## Cu2GeTe3 [Imm2]
WC results
density of states within about 0.2 eV of the Fermi energy: 0.193 states/eV per atom